Q: What does SevenNet-l3i5 (machine-learned potential) give for CaGaH5 (P2_1) (+1% biaxial strain in the (001) plane)?
A: The volume is 11.1 Å^3/atom.

Q: What does GGA-PBEsol give for TiNbGe (Pmm2)?
A: The volume is 16.2 Å^3/atom.

Q: What does LDA give for MoRu3Si4 (R3)?
A: The volume is 13.0 Å^3/atom.

Q: What does AM05 give for In3BN3P (P3m1)?
A: The volume is 14.7 Å^3/atom.